| compound | space group | system | functional | remark | result |
|---|---|---|---|---|---|
| FeMn₂GeN | I4/mcm | - | GGA-PBEsol | - | density of electronic states g(E) within roughly 0.4 eV on either side of the Fermi level 0.986 states/eV per atom; spin polarisation in the vicinity of the Fermi level -5.74 %; maximum local spin moment 0.476 μB |
| Ge₂SnF₈ | - | neutral Sn on the Ge site in a sheet, 33-atom simulation cell | r2SCAN+rVV10 | doubtful | electron affinity χ 3.04 eV |
| Ba2AgAuSb2 | P-6m2 | neutral Au vacancy, 24-atom cell | OFR2 | - | density of electronic states g(E) within roughly 0.4 eV on either side of the Fermi level 0.204 states/eV per atom |
| Ni₄CoFe₅ | P4/m | - | HISS | doubtful: the cells may be in different spin or electronic states, so their differences needn't come from the stated change | density of electronic states g(E) within roughly 0.2 eV on either side of the Fermi level 0.245 states/eV per atom; spin polarisation in the vicinity of the Fermi level -17.72 %; maximum local spin moment 3.391 μB |
| Nb2W5C2N5 | P-6m2 | - | r2SCAN+rVV10 | - | density of electronic states g(E) within roughly 0.4 eV on either side of the Fermi level 0.331 states/eV per atom |
| SnZrMg | P4/nmm | (100) face, film 10.2 angstroms in thickness | DFT-LDA | - | density of electronic states g(E) within roughly 0.2 eV on either side of the Fermi level 0.695 states/eV per atom |
| MoWS₄ | Cmm2 | atomically thin sheet, 2-layer-thick film | optB88-vdW | - | electron affinity χ 4.32 eV |
| Zn₃Au₄Sc | P4/mmm | - | HSE | - | density of electronic states g(E) within roughly 0.4 eV on either side of the Fermi level 0.296 states/eV per atom |
| ZrGe₃ | Cmcm | (001) face, film 7.6 angstroms in thickness | HSE | - | calculated band gap 0.00 eV |
| Al₃Zn₂ | P3̄m1 | - | r²SCAN | - | density of electronic states g(E) within roughly 0.2 eV on either side of the Fermi level 0.338 states/eV per atom |
| GeSi₅ | C2 | neutral Ge on the Si site (site 1 of 6), Ge-rich case, periodic cell with 48 atoms | r²SCAN | - | formation energy E_f 0.02 eV |
| Fe8CoNi | P3m1 | - | MACE-MPA-0 (machine-learned potential) | - | G_VRH 46.82 GPa; isotropic Young's modulus in the Voigt–Reuss–Hill (VRH) scheme 112.5 GPa; stiffness matrix element C11 160.9 GPa; stiffness matrix element C12 73.64 GPa; stiffness matrix element C13 -13.05 GPa; stiffness matrix element C33 161.5 GPa |